Simulation summary

Task: estimate the HSE06 with independent particles, at long wavelengths result for Li8TaO6 (lithium tantalum oxide) [#2].
Answer: long-wave birefringence by independent particles on HSE06's bands 0.034 and long-wave refractive index by independent particles on HSE06's bands 1.80

Task: estimate the r2SCAN result for the (310) surface of AlRe3O12 [Ia-3] (remark: perhaps lowered by a distortion).
Answer: surface energy 0.49 J/m²

Task: estimate the r2SCAN result for LuB3O6 [#161].
Answer: calculated band gap 5.57 eV

Q: What does HSE06 give for CsAlC2N4 [#122]?
A: The calculated band gap is 4.63 eV.

Q: What does r2SCAN give for the (11-24) surface of DyCuSi [P63/mmc]?
A: The surface energy is 1.51 J/m².

Task: estimate the r2SCAN+U result for CuOsF6 (copper osmium fluoride) [#2].
Answer: shear modulus 21 GPa and Young's modulus 52 GPa

Task: estimate the r2SCAN+U result for Mg4NiO5 (magnesium nickel oxide) [#166].
Answer: formation energy -2.66 eV per atom

Task: estimate the Eliashberg theory (on r2SCAN's linear response, with PBEsol's spin-orbit correction) result for MgNb5Sb2 (magnesium niobium antimonide) [#115] (spin-orbit: if heavy).
Answer: superconducting temperature by isotropic Eliashberg theory in r2SCAN, with any correction for spin-orbit coupling 9.2 K, superconducting temperature by anisotropic Eliashberg theory in r2SCAN, with any correction for spin-orbit coupling 9.7 K, electron-phonon coupling λ 0.94, logarithmic mean energy of the phonons that couple 15.0 meV, Sommerfeld coefficient γ in r2SCAN, with any correction for spin-orbit coupling 26.24 mJ/(mol K²) and London penetration depth without defects in r2SCAN, with any correction for spin-orbit coupling 96 nm

Task: estimate the r2SCAN result for Nb7Si2N10 [P63/mmc] (remark: the magnetic order is undecided).
Answer: magnetic moment 0.03 μB per atom

Task: estimate the derived from AMSET without the carriers' screening of phonons (r2SCAN's bands fitted to HSE06's, with spin-orbit coupling), and from the phonons' Boltzmann equation (r2SCAN) result for CuGe2P3 [#9] (temperature: 300).
Answer: peak figure of merit with electrons at 600 K for the lattice scaled from 300 K 0.14

Q: What does G0W0@r2SCAN, with spin-orbit coupling where it matters, averaged at 300 K, over all directions give for Cd2GeSiAs2P2 [#1] (start: r²SCAN, carriers: holes)?
A: The mean hole mass by G0W0 is 0.32 mₑ.

Q: What does isotropic Eliashberg theory in r2SCAN give for Ni4ZrScB4C2 [#99] (spin-orbit: if heavy)?
A: The superconducting temperature by isotropic Eliashberg theory is 6.3 K.